Computed values

Calculations on a cadmium substitutional on indium in tetragonal InAuBa2O4 in P4/mmm, no. 123 (site fraction 1/4) with vdW-DF-C09 (remark: doubtful: the moment doesn't fit the electron count, so bands are partly filled on this k-mesh) yield a net spin moment of the cell of 0.776 μB and a largest spin moment on one atom of 0.053 μB. With rVV10, we obtain for B substituting for Sn in 2H-SnS2 in P-3m1 (1 in 9) a net spin moment of the cell of 0.999 μB and a largest spin moment on one atom of 0.227 μB. Calculations on a neutral vacancy on the tin sublattice in a sheet of PtSnO4 (cell size N_atoms = 36) with r2SCAN (remark: doubtful: two programs disagree under PBEsol) yield a net spin moment of the cell of 4 μB and a largest spin moment on one atom of 0.409 μB. With LDA, we obtain for a platinum substitutional on nickel (next to 12 Ni) in cubic ZnNi7 in Fm-3m, no. 225 (site fraction 1/28) (remark: doubtful) a net spin moment of the cell of 11.09 μB. Calculations on a neutral Ag vacancy (site 2 of 2) in NaAg2SbBr6 in R3 (30-atom cell) with r2SCAN+D3(BJ)-ATM (remark: doubtful: the moment doesn't fit the electron count, so bands are partly filled on this k-mesh) yield a net spin moment of the cell of 0.781 μB and a largest spin moment on one atom of 0.087 μB. Calculations on Ge substituting for In (site 3 of 8) in In8Te2Se3S3 in Pm (1 in 16) with SOGGA11 (remark: doubtful: the moment doesn't fit the electron count, so bands are partly filled on this k-mesh) yield a net spin moment of the cell of 0.537 μB and a largest spin moment on one atom of 0.080 μB. Calculations on a neutral Cs vacancy in CsRbK2Cl4 in P2/m (32-atom cell) with DD-RSH-CAM yield a net spin moment of the cell of 1 μB and a largest spin moment on one atom of 0.243 μB. Calculations on Au substituting for Mn in KMnF3 in I4/mcm (1 in 8) with PBEsol yield a net spin moment of the cell of 4 μB and a largest spin moment on one atom of 4.266 μB. With r2SCAN, we obtain for Ga substituting for Sn in SrSnF6 in Fm-3m (1 in 4) a net spin moment of the cell of 1 μB and a largest spin moment on one atom of 0.163 μB. Calculations on a bromine substitutional on selenium in trigonal PtHfS2Se2 in P-3m1, no. 164 (site fraction 1/8) with r2SCAN (remark: doubtful) yield a net spin moment of the cell of 0.993 μB. Calculations on an antimony substitutional on platinum in monoclinic PtCuSr3O6 in C2/c, no. 15 (site fraction 1/4) with r2SCAN+rVV10 (remark: not the ground state) yield a net spin moment of the cell of 3 μB and a largest spin moment on one atom of 0.577 μB. Calculations on a zinc substitutional on aluminum (13-fold site) in hexagonal Al9Mn3Si in P63/mmc, no. 194 (site fraction 1/18) with r2SCAN+rVV10 (remark: doubtful: the moment doesn't fit the electron count, so bands are partly filled on this k-mesh) yield a net spin moment of the cell of 10.76 μB and a largest spin moment on one atom of 2.079 μB.